Computed values

Compound  Symmetry  Functional  Remark  Result
Pd6Ge2Si  P-62c  DFT-PBE  -  density 9.898 g/cm³; mean distance to the nearest neighbour 2.507 Å; lattice constant a 6.657 Å; lattice constant c 7.098 Å
ordered AlP0.5As0.5  Pmn21  r²SCAN+D3(BJ)-ATM  without LO-TO splitting  top optical phonon 438 cm⁻¹